First-principles data

At the PBEsol+DMFT level, rhombohedral ScFe6Ge4(0001) in No. 166 (19.6 Å thick film) (remark: not the ground state) shows a largest lasting magnetic moment of any d shell in the paramagnetic regime of 1.922 μB, a maximum short-time (τ = 0) d-shell moment of 2.430 μB and a quasiparticle mass renormalization of 3.981. According to PBEsol+DMFT, hexagonal NiCu3(11-20) in No. 187 (3.7 Å thick film) has a largest lasting magnetic moment of any d shell in the paramagnetic regime of 0.691 μB, a maximum short-time (τ = 0) d-shell moment of 1.024 μB and a quasiparticle mass renormalization of 4.117. According to PBEsol+DMFT, tetragonal SrNi2Sb2 in No. 129 has a largest lasting magnetic moment of any d shell in the paramagnetic regime of 0.101 μB, a maximum short-time (τ = 0) d-shell moment of 0.951 μB and a quasiparticle mass renormalization of 1.326. According to PBEsol+DMFT, orthorhombic CrCo2(010) in No. 63 (6.4 Å thick film) has a largest lasting magnetic moment of any d shell in the paramagnetic regime of 0.564 μB, a maximum short-time (τ = 0) d-shell moment of 2.198 μB and a quasiparticle mass renormalization of 1.766. At the PBEsol+DMFT level, rhombohedral Co2Pd3 in No. 166 shows a largest lasting magnetic moment of any d shell in the paramagnetic regime of 1.496 μB and a maximum short-time (τ = 0) d-shell moment of 1.902 μB. At the PBEsol+DMFT level, triclinic CuPtF6 in No. 2 shows a largest lasting magnetic moment of any d shell in the paramagnetic regime of 0.960 μB and a maximum short-time (τ = 0) d-shell moment of 0.990 μB. At the PBEsol+DMFT level, a substitutional rhenium impurity at the aluminum site in cubic manganese aluminum (MnAl) in No. 221 (1-in-16 replacement) shows a largest lasting magnetic moment of any d shell in the paramagnetic regime of 2.631 μB and a maximum short-time (τ = 0) d-shell moment of 3.009 μB. According to PBEsol+DMFT, α-cobalt metal in No. 194 has a largest lasting magnetic moment of any d shell in the paramagnetic regime of 0.637 μB and a maximum short-time (τ = 0) d-shell moment of 1.582 μB.